Computed values

1. Sc3P (space group Pnma), (010) surface, 8.3 Å film: DFT-HSE06 computed band-gap energy 0.00 eV
2. MoTaW<sub>4</sub> (space group P2<sub>1</sub>/m), (010) surface, 8.9 Å thick layer: DFT-r2SCAN ⟨d<sub>NN</sub>⟩ 2.683 Å, slab thickness between the outermost nuclei 6.731 Å, minimum atomic pair distance r<sub>min</sub> 2.650 Å
3. CoIr<sub>2</sub>Pt (space group P4mm), (110) surface, 7.6 Å thick layer: DFT-r2SCAN DOS near E<sub>F</sub> (about ±0.2 eV) 1.257 states/eV per atom, spin polarization near the Fermi level -9.10 %, highest spin moment of any atom 2.125 μ_B
4. Au<sub>2</sub>Bi<sub>2</sub>Sn (space group P-1), Cd substituting for Au (7-fold site), 1 of 12 replaced: DFT (LDA) DOS near E<sub>F</sub> (about ±0.4 eV) 0.449 states/eV per atom
5. OS<sub>2</sub>Se<sub>3</sub>Sn<sub>4</sub>Te<sub>2</sub> (space group Pm): DFT (LDA) (remark: doubtful: it includes the strain energy of another functional's geometry) ΔH<sub>f</sub> -0.38 eV/atom
6. As<sub>6</sub>BGaIn<sub>4</sub> (space group P1), Si substituting for B, 1 of 4 replaced: DFT-HSE06 (remark: doubtful: it includes the strain energy of another functional's geometry) substitution energy E<sub>sub</sub> -1.23 eV
7. ZrMoAl6 (space group P4/mmm), Hf substituting for Zr, 1 in 4: BLYP (remark: doubtful: it includes the strain energy of another functional's geometry) substitution energy E<sub>sub</sub> 0.32 eV
8. Hf4AlP (space group I422), Zr substituting for Hf, 1 in 16: HSEsol DOS near E<sub>F</sub> (about ±0.4 eV) 0.319 states/eV per atom
9. H<sub>4</sub>Na<sub>2</sub>Pd (space group I4/mmm), Fe substituting for Pd, 1 of 4 replaced: DFT-PBEsol total spin moment per cell 2 μ_B, highest spin moment of any atom 1.638 μ_B
10. TaV5C4 (space group C2/m), (100) surface, 6.1 Å film: WC WF 3.90 eV
11. O<sub>4</sub>TiV (space group P2<sub>1</sub>/m), (010) surface, 9.2 Å thick layer: LDA+U highest spin moment of any atom 1.005 μ_B
12. ZrVO4 (space group C2/m), F substituting for O (site 2 of 4), 6.25% F: DFT-r2SCAN (remark: doubtful) computed largest energy gap near the Fermi level 1.850 eV